DFT results

[r²SCAN] ordered Hf0.6Zr0.4N [R-3m, #166], substitutional oxygen on the nitrogen site (O_N) (site 1 of 3), 20% O-doped: electronic DOS in a window of about ±0.4 eV centered on the Fermi energy = 0.323 states/eV per atom
[PET-OMat-S (machine-learned potential)] LuTaO4 [P2/c], (001) surface, 10.5 Å film: surface energy σ = 1.3 J m-2
[PET-OMat-S (machine-learned potential)] ordered ZnS0.5Se0.5(11-20) [R3m, #160], 3.9 Å thick: surface energy σ = 0.3 J m-2
[vdW-DF2] Al5BP6 [P31m]: mean atomic volume = 20 A^3/atom
[GGA-PBEsol] MgSe, (11-20) film, ca. 8 Å thick, outermost selenium exchanged for tellurium: ionisation energy = 6.1 eV
[DFT-LDA] Pt3Li3ZnGe [Pmm2]: mean atomic volume = 14 A^3/atom
[PBE+D3(BJ)] CdZnSeTe [P3m1], (11-20) surface, 8.7 Å film: electron affinity (EA) = 3.8 eV
[r²SCAN] beta-ThCl4(110), 11.9 Å thick: electron affinity (EA) = 4.4 eV